DFT results

When the aqueous equilibrium [Ag(H2O)4]⁺ + C2H3O2⁻ ⇌ [Ag(C2H3O2)(H2O)2] + 2 H2O (ligand, in any protonation state: acetate) is calculated with r²SCAN-D4/SMD//B3LYP-D4 with 12 explicit outer waters (remark: the same calculation in ωB97M-V/SMD missed its lab check; the method's mean absolute error on like measurements is 1.9 log units), the log K for binding at 25 °C is 0.2.

When the reaction Si-N + H2 → Si-H + H-N of one molecule with one Si-N bond in hydrogenated silicon-rich silicon nitride (SRN, a-SiN:H, H atomic fraction 13%) represented by Si52N56H16 (at one 1.71 Å bond picked as typical, with the attacked Si bonded to 4 N, and the leaving N to 3 Si at angles of 105° and 117° to the bond) is calculated with r²SCAN on r²SCAN+rVV10 geometries (remark: barely checked against measurements; the glass is a bond-switching model; other bonds change too; probably about 0.2 eV too low, to judge by coupled cluster on molecules; the attacked bond doesn't fully break), the ETS (vs. free gas + empty glass) is 2.40 eV and the activation energy relative to the molecule's lowest-energy state next to the bond is 2.36 eV.

When the gas-phase reaction GeCl3(NHiPr) → GeCl3(NH2) + propene is calculated with transition-state theory on ωB97M-V//PBE0-D3(BJ) (remark: not checked against measurements), the common logarithm of the unimolecular rate coefficient in the high-pressure limit (s⁻¹), 200 °C is -18.3, the common logarithm of the unimolecular rate coefficient in the high-pressure limit (s⁻¹), 300 °C is -12.7 and the common logarithm of the unimolecular rate coefficient in the high-pressure limit (s⁻¹), 400 °C is -8.8.

When the reaction GeH4(g) + Cl* → H* + GeH3Cl(g) (exchange with a surface group; the two bonds swap partners) at a surface Si atom on Cl-covered Si(001)-2×1, with one Ge atom just under the site (2.36 nm² cell) is calculated with ωB97M-V//r²SCAN+rVV10 (remark: not checked against measurements), the energy barrier measured from the adsorbed state is 1.69 eV, the transition-state energy relative to the separated reactants is 1.56 eV, the activation energy of the reverse reaction starting from the adsorbed products is 1.47 eV and the overall energy barrier including desorption (largest rise from any state to a later one) is 1.69 eV.

When an O atom (neighbours Ga at 1.87 Å (which has 4 O), Ga at 1.94 Å (5 O), Zn at 1.99 Å (6 O), Ga at 2.17 Å (4 O); 2.43 Å from the defect) at interstitial H (charge -1; as H on metal; nearest metals Ga at 1.6 Å, Ga at 2.2 Å, In at 2.2 Å, Ga at 2.8 Å and Zn at 3.0 Å) in InGaZnO4 quenched into the amorphous state at 270 K ps⁻¹ is calculated with HSE06 ΔSCF on r²SCAN geometries (remark: not checked against measurements; a learned potential made the glass; usually not the lowest form at this charge; without the cell's charged background, about 0.2 eV higher per unit of positive charge), the O 1s core-level shift (CLS) from the mean O binding energy in the pristine film is 0.16 eV.

When the reaction Hf(NEtMe)4 → Hf(NEtMe)3* + NEtMe* (dissociative adsorption) on Ge(100)-p(2×2) with tilted dimers and no adsorbates (1.28 nm² cell) is calculated with RPBE//r²SCAN+rVV10 (remark: r2SCAN+rVV10 missed its lab check on barriers; a lower path may exist; crowded by its periodic images), the energy barrier measured from the adsorbed state is 0.19 eV, the transition-state energy relative to the separated reactants is 0.62 eV, the reverse barrier height Eb,rev is 0.17 eV and the max(Ej − Ei) over all states i and later states j of the reaction path is 0.62 eV.

When the reaction aniline → NHPh* + H* (by N-H scission) on clean Ir(111) (1.02 nm² cell) is calculated with r²SCAN+rVV10, the N–H separation at the saddle point for the bond that breaks is 1.53 angstrom, the lower bound on ν_imag of the transition state is 999 cm^-1 and the ZPE contribution to the energy of the transition state measured from the separated reactants is -0.21 eV.

We ran r²SCAN ΔSCF on r²SCAN+rVV10 geometries on a surface Al atom (bonded to 4 O, and to Cl of the adsorbate; 1.0 Å below the adsorbate-free surface's top heavy atom) beside reacted AlMe2Cl (split into C2H6Al (on Al and O) and Cl (on Al)) on clean amorphous Al2O3 (coverage 0.90 per nm²) (remark: its lab check passed, but had no case like this; one small patch, and a learned potential made the glass; its calibration, in a metal, may not carry over; other products may be lower) and found that its Al 2p3/2 core-level binding energy (CLBE, from the surface's pre-adsorption vacuum level, aligned to one measured peak) is 80.39 eV.

We ran r²SCAN with semicore states on an O atom (bonded to 1 In, 1 Ga and 2 Zn at 1.96 to 2.21 Å) in amorphous In-Ga-Zn-O (In:Ga:Zn = 2:3:1) (defect-free, quenched sample 2) (remark: such values missed their lab check; a learned potential made the glass) and found that its ¹⁷O quadrupole coupling constant (C_Q) is -2.21 MHz.

We ran r²SCAN on HfO2 (Pbcn, SG 60) with barium at 3.12% of cation sites, charge neutrality being kept by oxygen vacancies at 1.56% of oxygen sites (clamped to the polar phase's (001) plane at -3% biaxial strain, in its own lowest orientation, one quasi-random Hf31BaO63 cell) (remark: not checked against measurements) and found that its total energy difference with respect to the Pca2_1 ferroelectric film is -33.6 meV per formula unit.

When thermal ALD of Ru on Ru(0001) from Ru(CH2CHCHCH2)(PhEt), then H2O (doses: 10 Pa for 2 s then 100 Pa for 10 s, with 5 s purges, PhEt: ethylbenzene) is calculated with a mean-field microkinetic model on RPBE//rev-vdW-DF2 (worse than guessing on published processes) (remark: this model missed its lab check; the precursor already loosens a ligand as it lands; the model has no sink for the precursor's carbon, so any that stays limits growth; self-limited growth, with solid C favoured), the net Ru loading per cycle at T = 300 °C is 0.15 atoms/nm².

When Mo on Si's site in TaSi2 in P6222 is calculated with r²SCAN (remark: not checked against measurements), the dissolution energy of Mo with elemental bulk Mo and Si as reference states is 2.35 eV.